Computed values

The (100) face of CdZnO₂ (space group Pna2₁, orthorhombic) (d_slab = 5.9 Å) was studied in hybrid DFT (HSE06), where its calculated direct band gap equals 2.150 eV.
Within rMGGAC, the (112̄0) face of GaAl₄P₂As₃ (space group R3m, rhombohedral) (d_slab = 4.0 Å) is found to have a calculated direct band gap of 2.852 eV.
A 2D sheet of GeSb₂Te₄ (space group Pbam, orthorhombic) (2 layers thick) was studied in TASK, where its calculated direct band gap equals 1.185 eV.
Within sX-LDA, a 2D sheet of PbZnTe₂ (space group R3m, rhombohedral) (1 monolayer) is found to have a calculated direct band gap of 1.828 eV.
Within hybrid DFT (HSE06), the (100) surface of In3Al2P4As (space group C2) (13.6 Å film) is found to have a calculated direct band gap of 1.260 eV.
BeP2 (space group P21/c) was studied in hybrid DFT (HSE06), where its calculated direct band gap equals 1.767 eV.
The (100) surface of K4OBr2 (space group I4/mmm) (12.8 Å film) was studied in HSEsol+SOC, where its calculated direct band gap equals 2.078 eV.
Within HSE12s, Ba₂HgAsSb (space group P2₁/m, monoclinic) is found to have a calculated direct band gap of 0.754 eV.